chlorine-covered α-cristobalite SiO2(101) at 4.9 Cl atoms/nm², etch step (*O)3SiCl + HF(g) + NH3(g) → (*O)2SiClF + *OH + NH3(g) (HF breaking the Si-O back bond, with NH3 as the proton's relay), 1.63 nm² cell | transition-state theory on rev-vdW-DF2//r²SCAN+rVV10 (remark: r2SCAN+rVV10 missed its lab check on barriers; the products lie above the transition state) | log₁₀[k(25 °C)/s⁻¹] for reaction from the adsorbed complex 0.6 | log₁₀[k(250 °C)/s⁻¹] for reaction from the adsorbed complex 5.0 | log₁₀[k(600 °C)/s⁻¹] for reaction from the adsorbed complex 7.3